First-principles data

[r2SCAN] RbCuTe in Pmma: doping-optimised n-type power factor along the most favourable axis at 600 K for a 10 fs scattering time = 25.9 μW/(cm K²), best-axis power factor S²σ at optimal hole doping at 600 K for a relaxation time of 10 fs = 49.8 μW/(cm K²), conductivity effective mass at an electron concentration of 10²⁰ cm⁻³ and 600 K = 0.38 m0, conductivity effective mass at a hole concentration of 10²⁰ cm⁻³ and 600 K = 0.95 m0, complexity factor Nv*K* at an electron doping level of 10²⁰ cm⁻³ and T = 600 K = 1.5, complexity factor (p-type, 10²⁰ carriers/cm³, 600 K) = 2.1